DFT results

Crystal, Space group, Case, Method, Result
pyroxene-type FeGeO₃ (110) surface, -, d_slab = 13.0 Å, HSE06, magnetic moment per atom 0.80 μB per atom
RuTaTi₄ (110) surface, C2/m, d_slab = 11.6 Å, HSE06, computed Eg 0.00 eV